Simulation summary

Calculations on the IrTe₆V₂ (100) surface (space group C2/m, No. 12) (9.6 Å slab) with r²SCAN yield a near-Fermi-level density of states (DOS, window half-width ≈ 0.2 eV) of 0.707 states/eV per atom, a spin polarization around the Fermi energy of 37.28 % and a maximum atom-resolved spin moment of 2.159 μ_B.
With r²SCAN, we obtain for the CdK₂S₄Sn (001) surface (space group I-42m, No. 121) (16.8 Å slab) an ionization energy of 6.04 eV.
With GGA-PBEsol, we obtain for AgCl₄F₂FrSn (space group C2, No. 5) (remark: doubtful: the cell and its end members may not have kept one structure) an E_mix (ref. FrAgSnF₆ and FrAgSnCl₆, both P312) of -23.91 meV/atom.
Calculations on the InRh₄Se₈ (001) surface (space group F-43m, No. 216) (10.5 Å slab) with r²SCAN yield a surface energy σ of 0.37 J/m2.
Calculations on a neutral Te vacancy (next to 4 Zn) in MgZn2Se2Te (space group P3m1) (48-atom cell, from the pure elements) with r2SCAN+SOC (remark: doubtful: it includes the strain energy of another functional's geometry) yield a formation enthalpy of 3.20 eV.
Calculations on the AgCsS₃Te (001) surface (space group P2₁/c, No. 14) (4.1 Å slab) with HISS+SOC yield a computed VBM–CBM gap of 1.55 eV. Measurements on bulk AgCsS3Te (β-KAgTeS3 type) find a band gap of 2.4 eV.
Calculations on GaLaNi₂ (space group R-3m, No. 166) with r²SCAN yield a near-Fermi-level density of states (DOS, window half-width ≈ 0.2 eV) of 0.688 states/eV per atom and an average Fermi velocity of 4.076 10⁵ m/s.
With DFT-LDA, we obtain for a substitutional Na impurity at the Mg site (Na_Mg) (site 3 of 3) in Mg₅P₈ (space group C2/m, No. 12) (on 1 of 20 sublattice sites) (remark: doubtful: it includes the strain energy of another functional's geometry) a substitution energy E_sub of 1.25 eV.
With HISS, we obtain for the Ag₂AsBa₂Sb (11-20) surface (space group P-6m2, No. 187) (7.0 Å slab) an ionization energy of 4.07 eV.
With r²SCAN, we obtain for the (11-20) surface of InAl2 (space group P-3m1) (6.0 Å film) (remark: doubtful) a near-Fermi-level density of states (DOS, window half-width ≈ 0.2 eV) of 0.448 states/eV per atom.
Calculations on Ba substituting for Sr in SrCuP (space group P-6m2) (1 in 8) with r2SCAN+SOC yield a near-Fermi-level density of states (DOS, window half-width ≈ 0.4 eV) of 0.204 states/eV per atom.
Calculations on a substitutional P impurity at the N site (P_N) in MoNNa₅O₄ (space group Cmcm, No. 63) (on 1 of 4 sublattice sites) with r²SCAN yield a substitution energy E_sub of 0.77 eV.
With optPBE-vdW, we obtain for Be substituting for Al (next to 4 As) in InAl3As3Sb (space group Pm) (1 in 12) (remark: doubtful: it includes the strain energy of another functional's geometry) a substitution energy E_sub of 1.10 eV.
With HSE, we obtain for BeZnSe2 (space group Pmn21) a lattice constant a of 3.820 Å, a lattice parameter b of 7.694 Å, a unit-cell edge length c of 5.420 Å, a ρ_calc of 4.844 g/cc, a mean distance to the closest neighbouring atom of 2.280 Å and a shortest interatomic distance of 2.222 Å.
With HSE, we obtain for the (100) surface of BaMnRhP2 (space group I-4m2) (7.8 Å film) a near-Fermi-level density of states (DOS, window half-width ≈ 0.2 eV) of 0.393 states/eV per atom, a spin polarization around the Fermi energy of 46.18 % and a maximum atom-resolved spin moment of 3.626 μ_B.
Calculations on CsPdRbS₂ (space group Imm2, No. 44) with PET-MAD-S 1.6 (machine-learned potential) yield a formation energy per atom of -1.07 eV/atom.
Calculations on the neutral H interstitial (Hᵢ) in CoK₃N₆O₁₂ (space group Fm-3, No. 202) (44-site supercell) with DFT-LDA yield a computed widest band gap in the vicinity of the Fermi level of 1.571 eV and a computed HOMO-LUMO energy gap ΔEHL of 0.739 eV.
Calculations on Be2Mg4TeSe2S3 (space group Cm) with HSE yield an average distance from Te to its 4 nearest neighbors of 2.574 Å and an average distance from S to its 4 nearest neighbors of 2.382 Å.
Calculations on the In₃Zn₂ (100) surface (space group P4/mbm, No. 127) (10.8 Å slab) with r²SCAN yield a WF of 4.18 eV.
Calculations on a neutral missing Pd atom (V_Pd) (next to 3 Au, 6 Pd and 3 Zn) in Au₂Pd₅Zn₂ (space group C2/m, No. 12) (36-site supercell) with GGA-PBEsol yield a near-Fermi-level density of states (DOS, window half-width ≈ 0.4 eV) of 0.519 states/eV per atom.
With HSE, we obtain for the La₂Mg (001) surface (space group Cmcm, No. 63) (14.3 Å slab) (remark: doubtful: the cells may differ in a second way, such as a distortion that only some of them made, so their differences needn't come from the stated change) a near-Fermi-level density of states (DOS, window half-width ≈ 0.2 eV) of 0.892 states/eV per atom.
Calculations on a substitutional Ru impurity at the In site (Ru_In) (site 1 of 5) in AlIn₅P₄Sb₂ (space group P1, No. 1) (on 1 of 20 sublattice sites) with GGA-PBEsol (remark: doubtful) yield a substitution energy E_sub of 1.00 eV.
Calculations on a substitutional Cs impurity at the Rb site (Cs_Rb) in C₂KRb (space group Pnma, No. 62) (on 1 of 8 sublattice sites) with HSE yield a computed widest band gap in the vicinity of the Fermi level of 4.958 eV and a computed HOMO-LUMO energy gap ΔEHL of 4.958 eV.
Calculations on a slab cut parallel to the (010) plane of BPt₂ (~8 Å thick, outermost Pt replaced by Ni) with HSE yield a WF of 4.78 eV.